DFT results

crystal & system & method & d(P–O) for the nearest O atom among the neighbours of P and of its original site [angstrom] & stretching constant k(P–O) for the nearest O among atoms neighboring P or its starting site [eV/Å²] & d(P–O) for the 2nd closest O neighboring P or its starting site [angstrom] & P–O stretching force constant for the 2nd nearest O atom among the neighbors of P and of its initial site [eV/Å²] & 3rd shortest P–O distance, counting neighbors of P and of its unrelaxed position [angstrom] & P–O stretching force constant for the 3rd nearest O among the neighbors of P and of its initial site [eV/Å²] \\
\hline
monoclinic HfO2 & P atom occupying a Hf lattice site, defect charge -1, P relaxes away from the ideal site & DFT (PBEsol) & 1.66 & 13.8 & 1.67 & 12.5 & 1.71 & 10.5 \\